Simulation summary

r2SCAN+rVV10 run on amorphous SiO₂ with 4.1×10¹⁴ OH/cm², MoO2Cl2 adsorbed on a full inhibitor layer of bis(dimethylamino)dimethylsilane (bound by SiMe2(NMe2)2 + H* → SiC4H12N* + C2H7N; 2.1 per nm²), less one molecule per cell,, supercell area of 1.45 nm² (remark: a better pose may have been missed; one patch of a glass that a learned potential made; the reference layer relaxed to a lower form; the slab has a lower form) finished: shortest distance from the molecule's Mo to an inhibitor's N = 2.38 angstrom, Mo height of the precursor above the pristine layer's top heavy atom = 1.6 angstrom, q_Bader of the adsorbed molecule = -0.19 e